Boltzmann equation in PET-OMat, on a structure that the potential relaxed and DFT didn't gives CuPdO2 (P2/m) (temperature: 300) an average lattice thermal conductivity at 300 K from the Boltzmann transport equation with a machine-learned potential of 28.68 W/mK, a κ_L along the highest-κ_L direction (BTE, MLIP, 300 K) of 31.39 W/mK, a lowest directional lattice thermal conductivity at 300 K from the Boltzmann transport equation with a machine-learning interatomic potential of 23.39 W/mK, a max/min LTC anisotropy at 300 K (MLIP-BTE) of 1.34, a direction-averaged LTC in the isotopically pure limit at 300 K (MLP-based phonon BTE) of 29.88 W/mK and a mean relative phonon linewidth at 300 K (BTE, machine-learning potential) of 1.02 %.